{"formula": "RbBr2Cl", "sg": "P-1", "case": "point defect Se(Br) (4-fold site), 1-in-12 replacement", "xc": "DFT-PBEsol", "total spin magnetic moment of the cell [Bohr magnetons]": 1, "largest local magnetic moment (spin contribution) [Bohr magnetons]": 0.442}